tetragonal (P42/nmc) HfO2 with Sc on 12.5% of the cation sites and W on 6.25% of the cation sites, stress-free, one quasi-random Hf26Sc4W2O64 cell / HSE (remark: the same calculation in r2SCAN+rVV10 missed its lab check; the tetragonal cell is distorted, and is tetragonal only on average) / mean static permittivity (at fixed strain) 33.0 / lowest principal static permittivity (at fixed strain) 22.4 / middle principal static permittivity (at fixed strain) 35.9 / highest principal static permittivity (at fixed strain) 40.7
quartz (SiO2) (P3_221, #154), Zr_Si-S_O complex, total magnetization (μB): 1 for q = -1, 0 for q = -2 / r²SCAN (remark: it has rearranged away from the named sites; this method missed its lab check) / transition level above valence band (-1/-2) 6.27 eV / transition level below conduction band (-1/-2) 0.33 eV